DFT results

[HSE06] trigonal Pd2Ag7(0001) surface in No. 162, 13.9 Å thick (remark: doubtful): work function = 4.23 eV
[r2SCAN] monoclinic Ag2B2SSe3(100) surface in No. 5, 13.5 Å thick: theoretical smallest direct gap = 2.096 eV
[B1WC] monoclinic CdCN2 in No. 12: theoretical band gap = 3.56 eV
[r2SCAN] hexagonal CaVB4 in No. 191, Nb_V center, 1 in every 4 substituted: density of states within about 0.4 eV of the Fermi level = 0.312 states/eV per atom
[r2SCAN] Nb3Se2 in I4/mmm, sheet, 1 layer: density of states within about 0.2 eV of the Fermi level = 0.341 states/eV per atom
[HSE06] rhombohedral Y4SeS2(10-11) surface in No. 166, 6.6 Å thick (remark: doubtful: it includes the strain energy of another functional's geometry): surface energy = 1.08 J/m²
[r2SCAN] monoclinic AgZnGaTe3 in No. 8: volume = 30.0 Å³ per atom
[rev-vdW-DF2] YRh4Ga6 in P-6m2: density of states within about 0.4 eV of the Fermi level = 0.407 states/eV per atom
[SevenNet-l3i5 (machine-learned potential)] tetragonal VCo9Al2 in No. 123, v_Al (q = 0) center, 48-atom simulation cell, with respect to the elemental phases: formation energy = 2.30 eV
[HISS] Ta4NbC5, (001) film, about 9 Å thick, with V for the outermost Ta: work function = 4.09 eV
[PBEsol] paramontroseite VO2: magnetic moment = 0.33 μB per atom
[PET-OMAD-S (machine-learned potential)] Y2Au2Si3 in P21/m, neutral Au-on-Si antisite (3-fold site), 28-atom cell, from the pure elements: formation energy = -0.28 eV
[rVV10] Pb2GeBr6 in P-31m, sheet, 4 layers: hole mass (harmonic mean over directions) = 1.302 m_e
[PBEsol] tetragonal Rh2NiPtGe2 in No. 115: transverse speed of sound in a polycrystal = 2.325 km/s, elastic Debye temperature = 316.3 K
[HSE06] SrCaY4S8 in R3m, neutral O interstitial, 28-atom cell: theoretical widest gap near the Fermi level = 3.510 eV, theoretical gap between filled and empty levels = 3.510 eV
[HSE06] MgCd3Zn2Se6 in Cm: theoretical widest gap near the Fermi level = 1.952 eV, theoretical gap between filled and empty levels = 1.952 eV
[HISS] tetragonal Pd6AgBi in No. 123: density of states within about 0.4 eV of the Fermi level = 0.402 states/eV per atom
[r2SCAN] In8P3As5 in P3m1, Hg substituting for In (site 3 of 8), 1 in 24: substitution energy = 1.55 eV
[PET-OMat-S (machine-learned potential)] tetragonal W5Mo3 in No. 123, V_W (q = 0) center (site 1 of 3), 32-atom simulation cell, Mo-rich chemical potentials: formation energy = 3.04 eV
[r2SCAN] tetragonal TiNi3Zn2(110) surface in No. 123, 5.8 Å thick: surface energy = 1.78 J/m²
[PBEsol] tetragonal MoIr2Rh4Ga in No. 123: volume = 13.8 Å³ per atom
[PBEsol] monoclinic Cr3Pd7 in No. 12 (remark: not the ground state): lowest optical phonon at the zone centre (negative if imaginary) = 79.48 cm⁻¹
[AM05] tetragonal W2B(101) surface in No. 140, 5.4 Å thick: work function = 3.90 eV
[MS2] triclinic InAl2GaP2Sb2 in No. 1 (remark: doubtful: it includes the strain energy of another functional's geometry): energy of mixing from InGa3P2Sb2 and InAl3P2Sb2 in the C2 structure = 1.184 meV/atom
[PBEsol] monoclinic Mg3GaAlN4 in No. 9, V_Mg (q = 0) center (site 1 of 3), 36-atom simulation cell, with respect to the elemental phases (remark: doubtful: a label or description may not fit the structure that was computed): formation energy = 3.88 eV
[r2SCAN] orthorhombic RbMgAuTe2 in No. 67: volume = 34.6 Å³ per atom
[rMS-RPBEl] tetragonal BaPd4BiP2 in No. 123, Pb_Bi center, 1 in every 4 substituted (remark: doubtful: it includes the strain energy of another functional's geometry): substitution energy = 0.05 eV
[PBEsol] tetragonal Ba2Mg4Sn3Sb in No. 115, Ge_Sb center, 1 in every 4 substituted (remark: doubtful): density of states within about 0.4 eV of the Fermi level = 0.254 states/eV per atom
[r2SCAN+D3(BJ)] trigonal Mo4S5Se2Te in No. 156, Cl_S center (site 3 of 5), 1 in every 15 substituted: lattice constant a = 3.256 Å, lattice constant c = 25.41 Å, mean distance from the doped site to its 3 nearest neighbours = 2.526 Å, change in volume per atom = 0.621 %
[r2SCAN+rVV10] orthorhombic LiSb3O4Cl2 in No. 38: formation energy = -1.55 eV per atom
[PBEsol] LuFe4Ge2, (100)-oriented slab, ~10 Å thick, outermost Ge replaced by Si: work function = 4.64 eV
[PET-MAD-S 1.6 (machine-learned potential)] hexagonal UOs2(10-10) surface in No. 194, 14.0 Å thick: surface energy = 2.64 J/m²